Simulation summary

SevenNet-l3i5 (machine-learned potential) run on BaSbO3 [R-3] finished: elastic constant C11 = 150.2 GPa, elastic constant C12 = 126.7 GPa, elastic constant C13 = 80.28 GPa, elastic constant C33 = 179.1 GPa, elastic constant C44 = 36.75 GPa